DFT results

SnGeC5Si in I-4 by DFT (PBEsol) → E_form 0.66 eV/atom
NiAu2 in C2/m by DFT (PBEsol) → volume per atom 14.8 A^3/atom
monoclinic Rb3RhClF5 in Cm by DFT (PBEsol) → highest zone-center phonon frequency of the computed cell 505.9 1/cm
monoclinic Ga3Al2N2P3 in Cm, O_N (next to 2 Al and 2 Ga), sublattice concentration 1/6 by HSE06 hybrid DFT → calculated widest band gap in the vicinity of the Fermi level 0.675 eV, calculated HOMO-LUMO gap 0.000 eV
rhombohedral V4Cr in R-3m, (10-11) facet, 13.8 Å thick layer by r2SCAN-L (remark: doubtful: it includes the strain energy of another functional's geometry) → surface energy per unit area 2.94 J/m2
hexagonal SrPt6Ga4 in P-6m2, Pb_Ga (9-fold site), sublattice concentration 1/12 by r2SCAN meta-GGA → density of states within about 0.4 eV of the Fermi energy 0.362 states/eV per atom
monoclinic Pb2HgS2I2 in C2/m by PET-MAD-S 1.6+D3(BJ) (machine-learned potential) → E_form -0.74 eV/atom
cubic VNi3Se4 in P-43m, Mn_V, sublattice concentration 1/4 by r2SCAN+rVV10 (remark: doubtful: the cells may be in different spin or electronic states, so their differences needn't come from the stated change) → density of states within about 0.4 eV of the Fermi energy 0.685 states/eV per atom
tetragonal Y2IrPd3Ga4 in P-4m2, Pt_Ir, sublattice concentration 1/4 by optB88-vdW → density of states within about 0.4 eV of the Fermi energy 0.558 states/eV per atom
rhombohedral BaRhCu2 in R3m, v_Rh^×, 32 atoms per supercell by HSE12 (remark: doubtful: the average over energy may be far from the value at the Fermi level itself, and can even change the other way) → density of states within about 0.4 eV of the Fermi energy 0.350 states/eV per atom
tetragonal Mg2TaPd9 in P4/mmm, N_i^×, 24-atom host supercell, chemical potentials taken from the elemental phases by DFT (PBEsol) → formation energy E_f 0.97 eV
PtCo3Al4 in P4/mmm by MVS → density of states within about 0.4 eV of the Fermi energy 0.404 states/eV per atom
Ba2MgSeO6 in Fm-3m by r2SCAN meta-GGA → length of lattice vector a 7.968 angstrom
monoclinic BaH2O7Cl2 in C2/c, Se_Cl, sublattice concentration 1/4 by DFT (PBEsol) → substitution energy E_sub -1.36 eV
cubic Nb3Zn in Pm-3n, C_i^×, Zn-rich limit, 32-atom supercell by r2SCAN meta-GGA → formation energy E_f 0.55 eV
Sr2BiF2, (101) film, about 8 Å thick (on the ordered crystal's own axes) by DFT (PBEsol) (remark: doubtful) → E_vac − E_F 2.17 eV